DFT results

- cubic Sr$_6$AlFeO$_2$ in Fm-3m, #225: N12 energy of formation -0.79 eV/atom
- tetragonal AgAuCdSiS$_4$ in I-4, #82: DFT (r2SCAN) energy of formation -0.49 eV/atom
- tetragonal Ta$_4$ON in I-4m2, #119: hybrid DFT (HSE06) (remark: doubtful: it includes the strain energy of another functional's geometry) energy of formation -1.07 eV/atom
- InAl3As2Sb2 in R3m: DFT (r2SCAN) energy of formation -0.38 eV/atom
- tetragonal PbGe$_3$ in I-42d, #122: r²SCAN+rVV10+SOC energy of formation 0.15 eV/atom
- tetragonal ScAgSe$_2$ in P-42$_1$m, #113: DFT (LDA) energy of formation -1.10 eV/atom
- cubic Ti$_3$Ga in Pm-3n, #223: hybrid DFT (HSE06) energy of formation -0.29 eV/atom
- orthorhombic Ir$_2$PdMg$_3$ in Cmmm, #65: MS0 energy of formation -0.39 eV/atom
- monoclinic CdAlSiN$_3$ in P2$_1$, #4: DFT (r2SCAN) energy of formation -1.03 eV/atom
- rhombohedral ordered Hg$_{0.25}$Mg$_{0.75}$S$_{0.5}$Te$_{0.5}$ in R3m, #160: DFT (r2SCAN) energy of formation -1.06 eV/atom
- hexagonal WNbS$_2$Se$_2$ in P-6m2, #187: HSE06+D3(BJ) energy of formation -0.93 eV/atom
- tetragonal silicon(IV) selenide in I-42d, #122: PBEsol+D3(BJ) energy of formation -0.37 eV/atom; vs measured: SiSe2 (phase not stated): formation enthalpy -177.6 kJ/mol (single crystal, 298.15 K, fluorine combustion calorimetry)
- monoclinic Cu$_{10}$AgAu in C2/m, #12: DFT-PBEsol energy of formation 0.02 eV/atom
- trigonal HfSi$_2$C$_3$ in P3m1, #156: DFT (r2SCAN) energy of formation -0.22 eV/atom
- RbScTe2 in R-3m: PET-OMat-S (machine-learned potential) energy of formation -1.24 eV/atom
- Nb2Zr2C3 in R3m: DFT (r2SCAN) energy of formation -0.77 eV/atom
- L21 Ni$_2$MgSb: MACE-MPA-0 (machine-learned potential) energy of formation -0.24 eV/atom
- tetragonal magnesium gallium selenide in P-42m, #111: WC energy of formation -0.77 eV/atom
- tetragonal Hf$_2$Sn in I4/mcm, #140: DFT (r2SCAN) energy of formation -0.34 eV/atom
- Cu2CoSiSe2Te2 in C2: DFT-PBEsol (remark: not the ground state) energy of formation -0.07 eV/atom
- trigonal PdAu$_2$Cu$_9$ in P-3m1, #164: optPBE-vdW energy of formation -0.07 eV/atom
- Mg2TeS in Cm: DFT (LDA) (remark: doubtful: it includes the strain energy of another functional's geometry) energy of formation -1.14 eV/atom
- orthorhombic MoZr$_2$N in Immm, #71: LAK (remark: doubtful: it includes the strain energy of another functional's geometry) energy of formation -0.66 eV/atom
- monoclinic H$_2$HgF$_4$ in C2/m, #12: r²SCAN+D3(BJ) energy of formation -1.63 eV/atom
- triclinic ordered AlSeBr$_{0.25}$Cl$_{0.25}$I$_{0.5}$ in P1, #1: MACE-MPA-0+D3(BJ) (machine-learned potential) energy of formation -1.05 eV/atom
- InAl2P2Bi in I-4m2: PET-OMat-S (machine-learned potential) energy of formation -0.19 eV/atom
- trigonal BaLaCd$_2$Zn$_2$ in P-3m1, #164: DFT (r2SCAN) energy of formation -0.35 eV/atom
- hexagonal BaAuIn in P-6m2, #187: DFT-PBEsol energy of formation -0.59 eV/atom
- Rb2AgAlCl6 in Fm-3m: rSCAN (remark: doubtful: it includes the strain energy of another functional's geometry) energy of formation -1.77 eV/atom
- tetragonal Ti$_5$Pd in P4/mmm, #123: DFT (LDA) energy of formation -0.20 eV/atom
- orthorhombic BeZn$_3$S$_2$Se$_2$ in Amm2, #38: PET-OMAD-S (machine-learned potential) energy of formation -0.77 eV/atom
- NaBrF2 in P63/mmc: rSCAN energy of formation -1.82 eV/atom